[r2SCAN ΔSCF on r2SCAN+rVV10 geometries] clean Mo(110) surface, surface Mo atom (bonded to 10 Mo, and to S of the adsorbate; level with the adsorbate-free surface's top heavy atom; one of 3 alike) beside reacted SOCl2 (split into S (on Mo), O (on Mo) and 2 × Cl (on Mo)), coverage = 0.89/nm2 (remark: other products may be lower): molybdenum 3d5/2 electron binding energy below the Fermi level after calibration against a single experimental peak = 227.80 eV, Mo 3d5/2 chemical shift referenced to the substrate's own Mo 3d5/2 line = -0.09 eV, Mo 3d5/2 initial-state shift vs. the substrate line = 0.00 eV, Mo 3d5/2 final-state shift vs. the substrate line = -0.09 eV
[RPBE ΔSCF on r2SCAN+rVV10 geometries] bare Al(111), Mo atom (bonded to 2 O and 2 Cl, and to 2 Al of the surface) of intact adsorbed MoO2Cl2, coverage 0.91 per nm² (remark: its lab check passed, but had no case like this; partly dissociated, with a bond stretched by over 18%; its calibration, in a metal, may not carry over; at best metastable, as a reacted form is lower; less sure for a transition metal in a compound): molybdenum 3d5/2 electron binding energy below the Fermi level after calibration against a single experimental peak = 228.50 eV
[LAK ΔSCF on r2SCAN geometries] Mo(110)/a-Al2O3/Mo(110), Mo atom (bonded to 1 O at 2.08 Å, 9 Mo at 2.63 to 3.14 Å and 1 Al at 3.04 Å; in the electrode's outer plane) in a stack (remark: atoms' shifts narrowly missed their lab check; one small model of the interface; the stack has a lower, rebuilt form): Mo 3d5/2 CEBE (zero at EF, scale calibrated to one measured line) = 228.22 eV, relative Mo 3d binding energy (mean line inside the electrode set to zero) = 0.10 eV
[r2SCAN ΔSCF on r2SCAN+rVV10 geometries] bare Ru(0001), Mo atom (in Cl3MoO; bonded to O and 3 Cl, and to 2 Ru of the surface) of the adsorbed product of the step MoOCl4 → MoOCl3* + Cl*, coverage 0.99 per nm² (remark: its lab check passed, but had no case like this; its calibration, in a metal, may not carry over; the product may have lower forms; less sure for a transition metal in a compound): molybdenum 3d5/2 electron binding energy below the Fermi level after calibration against a single experimental peak = 228.79 eV
[r2SCAN ΔSCF] metal-insulator-metal stack (amorphous SiO2, Mo(110) electrodes, O excess of 1.8 atoms/nm²), mean line of the regular Mo atoms inside the electrode in a stack (remark: one small model of the interface; the stack has a lower, rebuilt form): Mo 3d5/2 CEBE (zero at EF, scale calibrated to one measured line) = 228.07 eV
[HSE06 ΔSCF on r2SCAN+rVV10 geometries] hydroxylated monoclinic HfO2(001), with 7.6 bridging OH per nm², Mo atom (in ClMoO2; bonded to 2 O and Cl, and to 3 O of the surface) of the adsorbed product of the step O-H* + MoO2Cl2 → O-MoO2Cl* + HCl, coverage 0.95 per nm² (remark: its lab check passed, but had no case like this; its calibration, in a metal, may not carry over; the product may have lower forms; less sure, as electrons probably drifted into a level that the hole pulls down; functionals disagree widely; less sure for a transition metal in a compound): Mo 3d5/2 core ionization energy (relative to the vacuum level of the surface with no adsorbate, calibrated using one experimental peak) = 238.41 eV
[r2SCAN ΔSCF on r2SCAN+rVV10 geometries] clean (110)-oriented GaAs surface, Mo atom (in ClMoO2; bonded to 2 O and Cl, and to As of the surface) of the adsorbed product of the step MoO2Cl2 → MoO2Cl* + Cl*, coverage = 0.74/nm2 (remark: its lab check passed, but had no case like this; its calibration, in a metal, may not carry over; the product may have lower forms; less sure, as electrons probably drifted into a level that the hole pulls down; functionals disagree widely; less sure for a transition metal in a compound): Mo 3d5/2 core ionization energy (relative to the vacuum level of the surface with no adsorbate, calibrated using one experimental peak) = 235.76 eV
[HSE06 ΔSCF on r2SCAN+rVV10 geometries] silanol-terminated SiO2 (α-cristobalite, (101) face) with 4.9 single ≡Si–OH sites per nm², Mo atom (in C8H19MoN2O; bonded to 2 N and O, and to O of the surface) of the adsorbed product of the step O-Mo(NtBu)2(NMe2)* + H2O → O-Mo(NtBu)2(OH)* + HNMe2 (earlier: Mo(NtBu)2(NMe2)2 binds at O-H and loses NMe2 as HNMe2), coverage = 0.61/nm2 (remark: its lab check passed, but had no case like this; its calibration, in a metal, may not carry over; the product may have lower forms; less sure for a transition metal in a compound): Mo 3d5/2 core ionization energy (relative to the vacuum level of the surface with no adsorbate, calibrated using one experimental peak) = 237.39 eV